First-principles data

Q: What does r2SCAN meta-GGA give for GaFe2Zr2 (space group #127)?
A: The formation energy from the elements is -0.18 eV/atom.

Task: estimate the r2SCAN+rVV10 result for NpHgPbCl6 (space group #163).
Answer: formation energy from the elements -1.60 eV/atom

Q: What does r2SCAN meta-GGA give for Fr2RbAmF6 (space group R-3m)?
A: The formation energy from the elements is -3.31 eV/atom.

Q: What does r2SCAN meta-GGA give for AlCuPdMg (space group #216)?
A: The formation energy from the elements is -0.52 eV/atom.

Task: estimate the r2SCAN meta-GGA result for PmBiPa2O8 (space group Pmmm).
Answer: formation energy from the elements -3.39 eV/atom

Task: estimate the r2SCAN+U+rVV10 result for EuMnI4 (space group P2/m).
Answer: formation energy from the elements -1.32 eV/atom

Task: estimate the r2SCAN meta-GGA result for Sr3Ba2Ge3Si4 (space group #189).
Answer: formation energy from the elements -0.59 eV/atom

Task: estimate the r2SCAN meta-GGA result for SrIn2SnO6 (space group R3).
Answer: formation energy from the elements -2.09 eV/atom